Simulation summary

GGA-PBE run on Cr₂SrBaO₆ in Fm-3m, +2% biaxial strain in the (001) plane finished: N(E) within ~0.2 eV of EF = 0.744 states/eV per atom